Calculated properties

1. Pmc21 InGaN2(110) [wurtzite (10-10)] grown on Cmcm InPO4(010): r²SCAN+rVV10 with HSE06 band edges valence band offset (InGaN2 relative to InPO4) 0.923 eV, conduction band offset (InGaN2 relative to InPO4) -2.01 eV
2. R-3m Ca2PI(10-11) grown on I-42d CuGaSe2(110): r²SCAN+rVV10 with HSE06 band edges valence band offset (Ca2PI relative to CuGaSe2) 0.187 eV, conduction band offset (Ca2PI relative to CuGaSe2) 1.15 eV